[r2SCAN+SOC] BiCu₇O₁₂ (Im3̄), neutral Bi on the Cu site (4-fold site), relative to the pure elements, supercell of 40 atoms (remark: doubtful: it includes the strain energy of another functional's geometry): defect formation energy = -0.09 eV
[rev-vdW-DF2] SnZrS₂Te₂ (P3̄m1), neutral Zr-site vacancy, relative to the pure elements, supercell of 24 atoms: defect formation energy = 5.50 eV
[PET-OMat-S (machine-learned potential)] Cd₂Mg₂KAs₃ (R3̄m), neutral K-site vacancy, relative to the pure elements, supercell of 32 atoms: defect formation energy = 1.95 eV
[GGA-PBEsol] CuAuRh₂Mg₄ (R3̄m), neutral Cu-site vacancy, relative to the pure elements, supercell of 32 atoms: defect formation energy = 0.49 eV
[SevenNet-0 (machine-learned potential)] Zn₄Mg₆Ba (P6̄m2), neutral Zn-site vacancy (9-fold site), relative to the pure elements, supercell of 33 atoms: defect formation energy = 0.72 eV
[r2SCAN+SOC] Al₁₀Cu₂Mo₃W (Cmmm), neutral Al on the Mo site (next to 12 Al), relative to the pure elements, supercell of 32 atoms: defect formation energy = 2.54 eV
[r²SCAN] CuLaCaSe₂Te (Cmcm), neutral Cu on the Te site, relative to the pure elements, supercell of 36 atoms: defect formation energy = 4.22 eV
[r²SCAN] MgY3Sc3Se8 (R-3m), neutral Se vacancy (5-fold site), 30-atom cell, from the pure elements: defect formation energy = 4.54 eV
[HSE] Mo₁₃Ta₂ (P1̄), neutral Ta on the Mo site (site 1 of 7), 30-atom host supercell, Mo-rich regime (remark: doubtful: it includes the strain energy of another functional's geometry): defect formation energy = -0.12 eV
[SevenNet-0 (machine-learned potential)] K3NaZn2Sn2 (Pm), neutral K vacancy (site 3 of 3), 32-atom cell, from the pure elements: defect formation energy = 0.74 eV
[SOGGA] W₃VCN₃ (P3m1), neutral C-site vacancy, relative to the pure elements, supercell of 32 atoms (remark: doubtful: it includes the strain energy of another functional's geometry): defect formation energy = 2.16 eV
[SOGGA] Sn₂SSeTe₂ (C2/m), neutral Se on the Sn site (next to 2 S, 2 Se and 2 Te), relative to the pure elements, supercell of 36 atoms (remark: doubtful: it includes the strain energy of another functional's geometry): defect formation energy = 1.49 eV
[MACE-MPA-0 (machine-learned potential)] Au₂ScY₂ (P4/mbm), neutral Sc-site vacancy, relative to the pure elements, supercell of 30 atoms: defect formation energy = 1.27 eV
[r²SCAN] Zn₆CdSe₇ (R3m), neutral Zn-site vacancy (site 3 of 6), relative to the pure elements, supercell of 42 atoms: defect formation energy = 3.63 eV
[HSE] Zn₂AgSc (Fm3̄m), neutral Sc-site vacancy, relative to the pure elements, supercell of 32 atoms (remark: doubtful: it includes the strain energy of another functional's geometry): defect formation energy = 1.06 eV
[HSE] Sn₂Si₄C₃Ge₃ (P1), neutral Sn on the Ge site (next to 3 Si and 1 Sn), relative to the pure elements, supercell of 24 atoms (remark: doubtful: it includes the strain energy of another functional's geometry): defect formation energy = 1.04 eV
[MACE-MPA-0+D3(BJ) (machine-learned potential)] NbKRb₂O₄ (I4̄2m), neutral Rb on the K site, relative to the pure elements, supercell of 32 atoms: defect formation energy = 0.04 eV
[GGA-PBEsol] Au₅Ba₂Ge₃ (P4̄m2), neutral Ar at an interstitial site, relative to the pure elements, supercell of 30 atoms: defect formation energy = 3.61 eV
[MS-PBEl] InTi₃S₆ (P3̄m1), neutral interstitial S, relative to the pure elements, supercell of 30 atoms (remark: doubtful: it includes the strain energy of another functional's geometry): defect formation energy = 0.20 eV
[r²SCAN] Ag₁₅Pt (P6̄m2), neutral Ag-site vacancy (site 2 of 5), 32-atom host supercell, Pt-rich regime (remark: doubtful: it includes the strain energy of another functional's geometry): defect formation energy = 0.50 eV
[r2SCAN+D3(BJ)-ATM] Ag₃Pd₁₂V (P4/mmm), neutral vanadium on the Ag site (site 1 of 2), relative to the pure elements, supercell of 32 atoms (remark: doubtful: the cells may be in different spin or electronic states, so their differences needn't come from the stated change): defect formation energy = -0.97 eV
[HSE06+D3(BJ)] InYSe₃ (P3m1), neutral In-site vacancy, relative to the pure elements, supercell of 35 atoms (remark: doubtful: it includes the strain energy of another functional's geometry): defect formation energy = 5.40 eV
[PET-OMAD-S (machine-learned potential)] CaZn2 (P63/mmc), neutral Zn vacancy (12-fold site), 36-atom cell, Zn-rich: defect formation energy = 1.11 eV
[GGA-PBEsol] IrGeSe (P-1), neutral Ge-on-Ir antisite, 36-atom cell, from the pure elements: defect formation energy = 2.60 eV